Task: estimate the linear response in PBEsol result for ThTl3 intermetallic [Pm-3m].
Answer: λ_ep 0.40

Task: estimate the linear response in PBEsol result for the rhodium sulfide RhS2 [Pa-3].
Answer: λ_ep 1.47

Task: estimate the linear response in PBEsol result for Ac2BiPo [R-3m].
Answer: λ_ep 0.29

Q: What does linear response in PBEsol give for the niobium carbide NbC [P63/mmc]?
A: The λ_ep is 0.46.
When NbC (Fm-3m) is measured, the electron–phonon coupling constant is 0.61.